Ag4Br3Cl [No. 221] | GFN1-xTB (tight binding) | mixing enthalpy with respect to Fm-3m AgCl and Fm-3m AgBr -4.794 meV/atom
Ag2BrCl [No. 123] | HSE06 (remark: doubtful: it includes the strain energy of another functional's geometry) | mixing enthalpy with respect to Fm-3m AgCl and Fm-3m AgBr 4.801 meV/atom